Simulation summary

[r²SCAN] YAuSi (space group P63/mmc, no. 194), 197Au Mössbauer parameters: nuclear quadrupole splitting of Au = 3.73 mm/s, principal component of the electric field gradient at the gold site = 35.2 ×10²¹ V/m², η of the EFG at Au = 0.00
[r²SCAN] LaPt3AuB (space group P6/mmm, no. 191), 197Au Mössbauer parameters: nuclear quadrupole splitting of Au = -2.71 mm/s, principal component of the electric field gradient at the gold site = -25.5 ×10²¹ V/m², η of the EFG at Au = 0.00
[r²SCAN] Ir4SiP (space group P4/mmm, no. 123), 193Ir Mössbauer parameters: nuclear quadrupole splitting of Ir = 0.49 mm/s, principal component of the electric field gradient at the iridium site = 2.77 ×10²¹ V/m², η of the EFG at Ir = 0.96
[r²SCAN+rVV10] Ba8Ag3Au (space group R-3m, no. 166), 197Au Mössbauer parameters: nuclear quadrupole splitting of Au = -0.07 mm/s
[r²SCAN] Y2CoIrGa4 (space group Amm2, no. 38), 193Ir Mössbauer parameters: nuclear quadrupole splitting of Ir = -1.57 mm/s, principal component of the electric field gradient at the iridium site = -9.03 ×10²¹ V/m², η of the EFG at Ir = 0.90
[r²SCAN] CuMg2IrO6 (space group P21/c), 193Ir Mössbauer spectrum: nuclear quadrupole splitting of Ir = 2.74 mm/s, principal component of the electric field gradient at the iridium site = 16.4 ×10²¹ V/m², η of the EFG at Ir = 0.74
[r²SCAN] Sc3IrGe2 (space group Pnma, no. 62), 193Ir Mössbauer parameters: nuclear quadrupole splitting of Ir = 7.13 mm/s, principal component of the electric field gradient at the iridium site = 46.1 ×10²¹ V/m², η of the EFG at Ir = 0.12
[r²SCAN] La3Ir2Pd2Si4 (space group Immm, no. 71), 193Ir Mössbauer parameters: nuclear quadrupole splitting of Ir = -0.09 mm/s, principal component of the electric field gradient at the iridium site = -0.57 ×10²¹ V/m², η of the EFG at Ir = 0.19
[r²SCAN] Rh14IrZn (space group Amm2), 193Ir Mössbauer spectrum: nuclear quadrupole splitting of Ir = -0.83 mm/s, principal component of the electric field gradient at the iridium site = -5.33 ×10²¹ V/m², η of the EFG at Ir = 0.23
[r²SCAN] CuAu2Zn (space group P4/mmm), 197Au Mössbauer spectrum: nuclear quadrupole splitting of Au = -0.32 mm/s, principal component of the electric field gradient at the gold site = -3.03 ×10²¹ V/m², η of the EFG at Au = 0.00
[r²SCAN] Ni2Ru2Ir (space group P21/m, no. 11), 193Ir Mössbauer parameters: nuclear quadrupole splitting of Ir = 0.49 mm/s, principal component of the electric field gradient at the iridium site = 3.10 ×10²¹ V/m², η of the EFG at Ir = 0.35
[r²SCAN] Sc7Ir2Se2 (space group Imm2, no. 44), 193Ir Mössbauer parameters: nuclear quadrupole splitting of Ir = 6.09 mm/s, principal component of the electric field gradient at the iridium site = 34.6 ×10²¹ V/m², η of the EFG at Ir = 0.95
[r²SCAN] Ti2VIr (space group Ama2), 193Ir Mössbauer spectrum: nuclear quadrupole splitting of Ir = -0.61 mm/s, principal component of the electric field gradient at the iridium site = -3.82 ×10²¹ V/m², η of the EFG at Ir = 0.49
[r²SCAN] La2IrAu3Ga4 (space group P-4m2, no. 115), 193Ir Mössbauer parameters: nuclear quadrupole splitting of Ir = -1.35 mm/s, principal component of the electric field gradient at the iridium site = -8.73 ×10²¹ V/m², η of the EFG at Ir = 0.00
[r²SCAN] V6AuGe (space group Pm-3), 197Au Mössbauer spectrum: nuclear quadrupole splitting of Au = 0.51 mm/s, principal component of the electric field gradient at the gold site = 4.84 ×10²¹ V/m², η of the EFG at Au = 0.00
[r²SCAN] Sr2AuSn (space group P4/mmm), 197Au Mössbauer spectrum: nuclear quadrupole splitting of Au = 0.28 mm/s, principal component of the electric field gradient at the gold site = 2.68 ×10²¹ V/m², η of the EFG at Au = 0.00
[r²SCAN] SrNiIrCu (space group R3m, no. 160), 193Ir Mössbauer parameters: nuclear quadrupole splitting of Ir = 0.83 mm/s, principal component of the electric field gradient at the iridium site = 5.36 ×10²¹ V/m², η of the EFG at Ir = 0.00
[r²SCAN] Ni2Ir (space group P-3m1, no. 164), 193Ir Mössbauer parameters: nuclear quadrupole splitting of Ir = 1.20 mm/s, principal component of the electric field gradient at the iridium site = 7.79 ×10²¹ V/m², η of the EFG at Ir = 0.00
[r²SCAN] Ag6AuGe (space group Amm2, no. 38), 197Au Mössbauer parameters: nuclear quadrupole splitting of Au = -0.38 mm/s, principal component of the electric field gradient at the gold site = -3.45 ×10²¹ V/m², η of the EFG at Au = 0.49
[r²SCAN] Sc6AuC4 (space group Cmcm, no. 63), 197Au Mössbauer parameters: nuclear quadrupole splitting of Au = 3.07 mm/s, principal component of the electric field gradient at the gold site = 26.5 ×10²¹ V/m², η of the EFG at Au = 0.76
[r²SCAN] Pd5Cu6Au (space group Cmmm, no. 65), 197Au Mössbauer parameters: nuclear quadrupole splitting of Au = 0.02 mm/s
[r²SCAN] Ca2AuAl (space group Amm2, no. 38), 197Au Mössbauer parameters: nuclear quadrupole splitting of Au = -2.58 mm/s, principal component of the electric field gradient at the gold site = -22.8 ×10²¹ V/m², η of the EFG at Au = 0.64
[r²SCAN+rVV10] KMgAuSe2 (space group Cmme, no. 67), 197Au Mössbauer parameters: nuclear quadrupole splitting of Au = -5.31 mm/s, principal component of the electric field gradient at the gold site = -48.0 ×10²¹ V/m², η of the EFG at Au = 0.51
[r²SCAN] Ag3AuO2 (space group R-3m, no. 166), 197Au Mössbauer parameters: nuclear quadrupole splitting of Au = -3.75 mm/s, principal component of the electric field gradient at the gold site = -35.4 ×10²¹ V/m², η of the EFG at Au = 0.00